Calculated properties

Crystal, Symmetry, Case, Theory, Remark, Bulk modulus B [GPa], experimental value
rhombohedral AlIn6P4As3, R3m, -, PET-OMat-S (machine-learned potential), -, 56, -
hexagonal GaAs, P63mc, on the lattice of InAs, r²SCAN, -, 22, unstrained GaAs (F-43m): bulk modulus 75.5 GPa
L12 Au3Cu, -, -, PBEsol, -, 173, -
rhombohedral WVTi3C5, R3m, -, PET-OMat-S (machine-learned potential), -, 269, -
orthorhombic BaCsBr3, Pnma, -, MACE-MPA-0 (machine-learned potential), -, 12, -
KInF4, I4/mcm, -, SevenNet-0 (machine-learned potential), doubtful, 71, -
tetragonal AlTiBi2O6, P4/mmm, -, PBEsol, -, 196, -
1T-HfSe2, P-3m1, -, PBE+D3(BJ), -, 37, -